Computed values

Compound & Space group & Functional & Result \\
\hline
Mg4Ni5Sn6 & R3m, #160 & r²SCAN & number of 3d electrons per nickel atom in filled states 9.0; DOS-weighted average of E − EF over occupied Ni 3d states -1.80 eV; number of 5s electrons per tin atom in filled states 1.6; DOS-weighted average of E − EF over occupied Sn 5s states -7.54 eV; number of 5p electrons per tin atom in filled states 3.2; DOS-weighted average of E − EF over occupied Sn 5p states -2.99 eV \\
K3NaSi4 & P2_1/c, #14 & r²SCAN & shortest Si–Si distance 2.38 Å; nearest-neighbour Na–Si distance 3.00 Å; nearest-neighbour K–Si distance 3.33 Å \\
Ce3Pt3Bi4 & I-43d, #220 & r²SCAN+rVV10 & N(EF) including spin-orbit coupling 1.03 per eV per atom \\
La4CoZn3 & P4/mmm & r²SCAN & colour parameter L* 81; CIELAB a* -3; b* (CIELAB color) -1; chroma in the CIE L*a*b* colour space 3 \\